DFT results

crystal  symmetry  functional  unscreened plasma frequency [eV]  rms Fermi velocity ⟨v_F²⟩^(1/2) [×10⁵ m/s]  interconnect figure of merit ρλ [×10⁻¹⁶ Ω m²]  ħω_p,min [eV]  maximum plasma frequency [eV]  ρλ along the most favorable axis [×10⁻¹⁶ Ω m²]
Y4Ag2AuGa  R-3m  DFT (r2SCAN)  3.54  4.22  17.8  3.48  3.57  17.6
Ga3Pt12Nb  P4/mmm  DFT (r2SCAN)  2.79  3.07  21.1  2.57  2.90  19.5
Nb2Sc4Si3C3  C2/c  DFT (r2SCAN)  2.65  3.24  23.9  1.55  3.27  16.4
CrCaGe3  P63/mmc  DFT (r2SCAN)  0.91  2.81  202  0.57  1.03  161
Ru4YP3  P4/mmm  DFT (r2SCAN)  4.56  4.65  12.8  4.26  4.71  12.3
Ta2Se  C2/m  DFT (r2SCAN)  2.70  3.25  23.7  2.33  3.10  19.1
Sr2CaPt7Si2  R-3m  DFT (r2SCAN)  4.51  6.80  17.2  3.49  6.06  10.2
InRh5V4  P4/mmm  DFT (r2SCAN)  4.02  3.60  11.8  2.92  4.47  9.95
AuAg3F12  P-1  DFT (r2SCAN)  0.41  1.19  414  0.29  0.55  280
La2Ga5Al3  Ibam  DFT (r2SCAN)  3.73  5.74  22.3  2.90  4.31  17.4
GaPd9Nb2  P4/mmm  DFT (r2SCAN)  2.85  2.43  17.3  2.43  3.04  15.0
CoNi9Cu2  P4/mmm  DFT (r2SCAN)  5.87  3.97  8.08  5.82  5.90  7.80